Computed values

Within harmonic transition-state theory on rev-vdW-DF2, the reaction SiH4* → SiH3* + H* on Si-terminated TaSi2(10-12) precovered with 9.2 Cl per nm² (1.53 nm² cell) (remark: this method missed its lab check on clean surfaces' barriers; the surface itself rearranges; an adsorbed state may be short-lived; the layer has a lower arrangement that the search missed; the layer rearranges into a higher form than its reference, and a lower one may exist; may include a further rebuilding of the surface; the layer is metastable) is found to have a log10 of the forward rate constant in s⁻¹ at 200 °C of 0.1, a log10 of the forward rate constant in s⁻¹ at 300 °C of 1.8 and a log10 of the forward rate constant in s⁻¹ at 400 °C of 2.9.

Within harmonic transition-state theory on optB88-vdW//rev-vdW-DF2, the reaction C2H5* → CH3CH* + H* on Si/Ti-terminated C54-TiSi2(131) (axes a < b < c) (remark: the same calculation in rev-vdW-DF2 missed its lab check on barriers) is found to have a log10 of the forward rate constant in s⁻¹ at 200 °C of 6.4, a log10 of the forward rate constant in s⁻¹ at 300 °C of 7.5, a log10 of the forward rate constant in s⁻¹ at 400 °C of 8.3 and a log₁₀(k_−1/s⁻¹), reverse step, per site with θ = 1 for each reacting adsorbate, T = 300 °C of 5.9.

the reaction Ru(CH3)Cp(CO)2* → RuCp(CO)2* + CH3* on Ru(0001) precovered with 6.3 CH3 per nm² (in-plane cell area 1.59 nm²) was studied in harmonic transition-state theory on optB88-vdW//rev-vdW-DF2 (remark: the same calculation in rev-vdW-DF2 missed its lab check on clean surfaces' barriers; the layer rearranges into a higher form than its reference, and a lower one may exist; the search may have missed a lower arrangement of the layer; may be too fast, as any rise to the separated fragments isn't counted), where its log10 of the forward rate constant in s⁻¹ at 200 °C equals 3.9, its log10 of the forward rate constant in s⁻¹ at 300 °C equals 5.4 and its log10 of the forward rate constant in s⁻¹ at 400 °C equals 6.5.

Within harmonic transition-state theory on optB88-vdW//rev-vdW-DF2, the reaction Al(EtCp)(CH3)2* → Al(EtCp)(CH3)* + CH3* on Al-terminated Ni2Al3(10-11) (remark: the same calculation in rev-vdW-DF2 missed its lab check on barriers; an adsorbate's ring lies on the surface, and has nearly left its metal; the saddle has no imaginary mode on a rigid slab; the saddle is mainly another motion than the bond's breaking; further bonds break past the saddle) is found to have a log10 of the forward rate constant in s⁻¹ at 200 °C of 10.2, a log10 of the forward rate constant in s⁻¹ at 300 °C of 10.5, a log10 of the forward rate constant in s⁻¹ at 400 °C of 10.7 and a log₁₀(k_−1/s⁻¹), reverse step, per site with θ = 1 for each reacting adsorbate, T = 300 °C of 8.6.